Simulation summary

Formula; Symmetry; Method; Remark; Heat of formation [eV/atom]
Rb2HfBrI5; I4mm; PET-MAD-S 1.6 (machine-learned potential); -; -1.6
Ba2MgB2S6; C2/m; DFT (PBEsol); -; -1.3
BaMg4Pb2Si; P4/mmm; DFT (PBEsol); -; -0.3
Zr2Sn; Cmmm; SevenNet-0 (machine-learned potential); -; -0.4
yttrium(III) selenide (Y2Se3); R-3c; DFT-LDA; doubtful: it includes the strain energy of another functional's geometry; -1.9
Cu2Ga2S5; P-3m1; r2SCAN meta-GGA; doubtful: it includes the strain energy of another functional's geometry; -0.5
SbBPAs; Pmm2; DFT (PBEsol); -; 0.1
nickel arsenic sulfide (NiAsS); Pmn2_1; DFT-LDA; -; -0.5
Y4Ru3In; P4/mmm; DFT-LDA; -; -0.3
AuInS2; P4_2/m; MACE-MPA-0 (machine-learned potential); -; -0.4
TlCu2NbS4; Ama2; r2SCAN+SOC; -; -0.8
YNiGe; P4/nmm; MACE-MPA-0 (machine-learned potential); -; -0.7
HfSH2; Pmn2_1; MACE-MPA-0 (machine-learned potential); -; -0.9
PbCdSn2S4; P2/m; MACE-MPA-0 (machine-learned potential); -; -0.4
Ti5Rh4Al; P4/mmm; r2SCAN+SOC; -; -0.7
Pb2HfZrO6; Imm2; r2SCAN meta-GGA; -; -2.7
PtSi2; Fm-3m; r2SCAN meta-GGA; -; -0.4
BaPtCuZn; R3m; TM; -; -0.3
CaRh2GaSi; I4mm; r2SCAN meta-GGA; -; -0.9
TaSbO5; P4/n; MACE-MPA-0 (machine-learned potential); -; -2.1
InGa3Sb2As2; Pmm2; PBEsol+D3(BJ); doubtful: it includes the strain energy of another functional's geometry; -0.1
Ga2Al5P4Sb3; R3m; PET-MAD-S 1.6 (machine-learned potential); -; -0.4
KAg2PTe4; I-42m; HSE06 hybrid DFT; -; -0.3
RhCuGa2; I-4m2; RPA@r2SCAN; -; -0.4